RPBE at r²SCAN's lattice predicts that a pair made of germanium on a lattice site and a native carbon interstitial in cubic diamond (C) (charge -2, Cs symmetry, local vibrational mode: the highest of 5 found about its light atoms, mainly a stretch of C-C) (remark: the defect has a further local mode, which wasn't calculated) has a vibrational frequency in the harmonic approximation of 1834 1/cm. rev-vdW-DF2 predicts that the band of the Pt-C stretch of CH bonded to two C and Pt (mixed with the skeletal bend at CH bonded to two C and Pt; one mode per cell) at the reacting site after the step Pt(MeCp)Me3 → C9H15Pt* + H* (Pt(MeCp)Me3 dissociates at a C-H bond of the ring's methyl) on Ru(0001), with a quarter layer of O in hcp hollows (2×2) (1.0 nm² cell) (remark: such values missed their lab check in r2SCAN+rVV10; the product may have lower forms) has a vibrational frequency in the harmonic approximation of 302 1/cm. PBEsol at r²SCAN's lattice predicts that hydrogen at an interstitial site in CaF₂ in Fm3̄m, no. 225 (charge +1, D2h symmetry, local vibrational mode: the 3rd highest of 3, a bend or wag of H across its bonds to F and F) has a vibrational frequency in the harmonic approximation of 990 1/cm. rev-vdW-DF2 gives the band of the scissor of CH2 bonded to C and S (one mode per cell) at the reacting site after the step EtSH → SEt* + H* (EtSH dissociates at a bond to H) on W(110) (clean) (in-plane cell area of 1.1 nm²) (remark: such values missed their lab check in r2SCAN+rVV10; the product may have lower forms) a vibrational frequency in the harmonic approximation of 1402 1/cm. rev-vdW-DF2 gives the band of the O-H stretch of OH bonded to two Hf (one mode per cell) at the reacting site after the step Hf-O-H* + Hf(NMe2)4 → Hf-O-Hf(NMe2)3* + HNMe2 (earlier: HfCl4 binds at O-H and loses Cl as HCl, then H2O replaces the grafted group's Cl with OH, releasing HCl (three times)) on hydroxylated (101) face of α-cristobalite SiO₂ with 4.9 OH nm⁻² present as single silanols (in-plane cell area of 1.6 nm²) (remark: such values missed their lab check in r2SCAN+rVV10; the product may have lower forms) a vibrational frequency in the harmonic approximation of 3703 1/cm. r²SCAN+rVV10 predicts that the band of the antisymmetric Hf-O stretch of O bonded to three Hf (mixed with the antisymmetric Hf-O stretch of O bonded to two Hf; the highest in wavenumber of 3 such; one mode per cell) at the reacting site after the step O-H* + (O)2HfCl2* → (O)3HfCl* + HCl (earlier: HfCl4 binds at O-H and loses Cl as HCl, then the grafted group loses Cl as HCl to another O-H; one surface proton had also moved) on hydroxyl-covered monoclinic HfO₂(001) with 7.6 bridged OH groups per nm² (in-plane cell area of 1.1 nm²) (remark: such values missed their lab check in r2SCAN+rVV10; the product may have lower forms) has a vibrational frequency in the harmonic approximation of 732 1/cm and a harmonic frequency of the deuterated isotopologue (D replacing H) of 733 1/cm. r²SCAN+rVV10 gives the band of the N-H stretch of NH bonded to two Si (one mode per cell) at the reacting site after the step N-H* + HfI4 → N-HfI3* + HI on β-Si₃N₄(0001) (NH₂: 6.0 nm⁻², NH: 6.0 nm⁻²) (in-plane cell area of 1.5 nm²) (remark: such values missed their lab check in r2SCAN+rVV10; the product may have lower forms) a vibrational frequency in the harmonic approximation of 3519 1/cm, an anharmonic vibrational frequency in the Morse approximation of 3359 1/cm and a harmonic frequency of the deuterated isotopologue (D replacing H) of 2571 1/cm. HSE06 at r²SCAN's lattice gives a pair made of substitutional lithium on the aluminum site and substitutional silicon on the aluminum site in wurtzite AlN (charge 0, C1 symmetry, local vibrational mode: the highest of 2, mainly a stretch of N-Si) (remark: may lie within the host's longitudinal optical band) a vibrational frequency in the harmonic approximation of 927 1/cm. r²SCAN gives a pair made of substitutional aluminum on the yttrium site and a native oxygen interstitial in C-type Y₂O₃ (charge 0, C1 symmetry, local vibrational mode: the 2nd highest of 2, mainly a stretch of O-Al) (remark: its lab check passed, but had no case like this; may lie within the host's longitudinal optical band) a vibrational frequency in the harmonic approximation of 648 1/cm and a harmonic LVM frequency with one ¹⁶O located 1.84 Å from the defect Al replaced by ¹⁸O of 634 1/cm. rev-vdW-DF2 gives the band of the Al-O stretch of OH bonded to Al (one mode per cell) at the reacting site after the step O-H* + HfCl4 → O-HfCl3* + HCl on amorphous Al2O3 with 7.2 OH per nm² (1.1 nm² cell) (remark: such values missed their lab check in r2SCAN+rVV10; one small patch, and a learned potential made the glass; other bonds also changed, which the equation doesn't show; the product may have lower forms) a vibrational frequency in the harmonic approximation of 859 1/cm. PBEsol predicts that the band of the Si-H stretch of SiH bonded to two Ge and Si (one mode per cell) at the reacting site after the step SiH2* → SiH* + H* (bridging neighbouring atoms of two dimers in one row (Ge and Ge)) on otherwise clean Si(001)-2×1, with its top layer of Ge (in-plane cell area of 2.4 nm²) (remark: the product may have lower forms) has a vibrational frequency in the harmonic approximation of 1950 1/cm. r²SCAN gives a pair made of substitutional phosphorus on the nitrogen site and a nitrogen-site vacancy in hexagonal GaN (charge +1, C1 symmetry, local vibrational mode: the 3rd highest of 3, mainly a stretch of Ga-P, in a phonon gap) (remark: its lab check passed, but had no case like this) a vibrational frequency in the harmonic approximation of 449 1/cm.